Simulation summary

orthorhombic Ba3Cu2In9 in Immm by r2SCAN -> real part ε_1 of the complex permittivity for 633 nm light -4.5, ε_2 at 633 nm 25
MgCuGa2 in Cmcm by r2SCAN -> real part ε_1 of the complex permittivity for 633 nm light -4.9, ε_2 at 633 nm 33
tetragonal Pd5CdSe in P4/mmm by r2SCAN -> real part ε_1 of the complex permittivity for 633 nm light -7.6, ε_2 at 633 nm 19
Mg8InGa5 in I-4 by r2SCAN -> real part ε_1 of the complex permittivity for 633 nm light -31, ε_2 at 633 nm 21
CaAu4Zn2Ga in R-3m by r2SCAN -> real part ε_1 of the complex permittivity for 633 nm light -12, ε_2 at 633 nm 18
PrFe4P12 in Im-3 by r2SCAN -> real part ε_1 of the complex permittivity for 633 nm light 24, ε_2 at 633 nm 14
hexagonal Pt3Ag3Au in P6_3/m by r2SCAN -> real part ε_1 of the complex permittivity for 633 nm light -11, ε_2 at 633 nm 18
monoclinic PtAu3In2 in C2/m by r2SCAN -> real part ε_1 of the complex permittivity for 633 nm light -18, ε_2 at 633 nm 14